First-principles data

r²SCAN predicts that Al<sub>4</sub>Ta<sub>2</sub>Ca (space group I4/mmm) has a field gradient Vzz (Ca) of 1.40 ×10²¹ V/m², a field gradient's asymmetry (Ca) of 0.00, a quadrupole coupling size (Ca) of 1.38 MHz, a highest NQR line (Ca) of 0.296 MHz, a field gradient Vzz (Ta) of -25.9 ×10²¹ V/m² and a field gradient's asymmetry (Ta) of 0.00. r²SCAN gives MgPdTeO6 (space group P-31c) a field gradient Vzz (Mg) of -0.12 ×10²¹ V/m², a field gradient's asymmetry (Mg) of 0.00, a quadrupole coupling size (Mg) of 0.580 MHz, a highest NQR line (Mg) of 0.174 MHz, a field gradient Vzz (Te) of 5.64 ×10²¹ V/m² and a field gradient's asymmetry (Te) of 0.00. r2SCAN+rVV10 predicts that YAsOSe<sub>2</sub> (space group P4/nmm) has a field gradient Vzz (O) of 1.62 ×10²¹ V/m², a field gradient's asymmetry (O) of 0.00, a quadrupole coupling size (O) of 1.01 MHz and a highest NQR line (O) of 0.302 MHz. r²SCAN gives RhPbAgF<sub>6</sub> (space group P4<sub>2</sub>nm) a field gradient Vzz (Ag) of -2.20 ×10²¹ V/m², a field gradient's asymmetry (Ag) of 0.72, a field gradient Vzz (Pb) of 7.32 ×10²¹ V/m², a field gradient's asymmetry (Pb) of 0.44, a field gradient Vzz (Rh) of 2.86 ×10²¹ V/m² and a field gradient's asymmetry (Rh) of 0.10.